| formula | symmetry | method | lowest plasma frequency of any direction [eV] | highest plasma frequency of any direction [eV] | root-mean-square Fermi velocity [10⁵ m/s] | resistivity times mean free path [10⁻¹⁶ Ω m²] | resistivity times mean free path, along the best axis [10⁻¹⁶ Ω m²] | resistivity times mean free path, along the worst axis [10⁻¹⁶ Ω m²] |
|---|---|---|---|---|---|---|---|---|
| NaSc₄Se₅ | R3m | r2SCAN+rVV10 | 1.12 | 3.36 | 3.41 | 23.8 | 17.2 | 102.1 |
| LaRh₂Si₂ | I4/mmm | DFT-r2SCAN | 3.45 | 5.07 | 4.70 | 15.8 | 11.0 | 20.3 |